| Crystal | Symmetry | Theory | Enthalpy of formation [eV per atom] |
|---|---|---|---|
| Bi₂Ti | I4/mcm | MACE-MPA-0 (machine-learned potential) | -0.16 |